Q: What does transition-state theory on r2SCAN+rVV10 give for the reaction O-H* + Cu(hfac)2 → O-Cu(hfac)* + Hhfac (Cu(hfac)2 = bis(hexafluoroacetylacetonato)copper) on amorphous SiO2 with 4.1×10¹⁴ OH/cm² (2.90 nm² surface unit cell, gas-phase pressure of 10 Pa) (remark: not checked against measurements; one patch of a glass that a learned potential made; the slab has a lower form)?
A: The Arrhenius desorption energy E_des of the gaseous product, T = 250 °C is 0.59 eV, the log₁₀ of the Arrhenius prefactor for desorption of the gaseous reaction product, in s⁻¹, at 250 °C is 18.4 and the common logarithm of k_des in s⁻¹ for the volatile product at 250 °C is 12.6.

Q: What does r2SCAN+rVV10 give for the reaction Ru(EtCp)2 → C14H17Ru* + H* (by C-H scission; Ru(EtCp)2 = bis(ethylcyclopentadienyl)ruthenium) at a full inhibitor layer of (dimethylamino)trimethylsilane (bound by SiMe3(NMe2) → SiC5H14N* + ½ H2; 2.2 per nm²), less one molecule per cell, on bare Ru(10-10) slab (A = 0.92 nm² per cell) (remark: r2SCAN+rVV10's magnetism here may be an artefact)?
A: The C–H distance of the forming or breaking bond in the activated complex is 1.57 Å, the H–Ru distance of the forming or breaking bond in the activated complex is 1.66 Å and the C–Ru distance of the forming or breaking bond in the activated complex is 2.10 Å.

Q: What does r2SCAN+rVV10 give for a full inhibitor layer of (tert-butyl)(dimethylamino)dimethylsilane (bound by SiMe2(tBu)(NMe2) → SiC8H20N* + ½ H2) on bare W(110) slab (supercell area 1.48 nm², surface density 2.0 molecules per nm²) (remark: its electronic state is in doubt)?
A: The widest opening diameter with the most weakly bound molecule removed is 6.4 Å, the van der Waals surface coverage is 0.94, the widest opening diameter is 1.2 Å and the average adsorbate height above the surface (to the top atom of each molecule) is 6.9 Å.

Q: What does transition-state theory on r2SCAN+rVV10 give for the reaction Hf(NMe2)4 → HfC8H24N4(H)* (in which the surface's O-H bond parts, with what it took from the surface in brackets; Hf(NMe2)4 = tetrakis(dimethylamido)hafnium) at a full inhibitor layer of (3-aminopropyl)triethoxysilane (bound by APTES + H* → SiC7H18NO2* + C2H6O; 1.7 per nm²), less one molecule per cell, on amorphous HfO2 with 6.7×10¹⁴ OH/cm² (1.19 nm² surface unit cell, gas-phase pressure of 10 Pa) (remark: not checked against measurements; from a constrained structure, not a true saddle; one patch of a glass that a learned potential made; the reference layer relaxed to a lower form; with estimated vibrations)?
A: The lg(A/s⁻¹) for the forward reaction of the adsorbed reactant, T = 250 °C is 13.1 and the base-10 logarithm of the unimolecular rate constant from the adsorbed state in s⁻¹ at 250 °C is 9.0.

Q: What does r2SCAN+rVV10 give for the reaction Mo(CO)6 → Mo(CO)5* + CO* at a full inhibitor layer of ethanethiol (bound by EtSH → C2H5S* + ½ H2; 5.0 per nm²) on bare TiN(100) (1.78 nm² cell)?
A: The Mo–C distance of the forming or breaking bond in the activated complex is 3.53 Å and the C–Ti distance of the forming or breaking bond in the activated complex is 2.48 Å.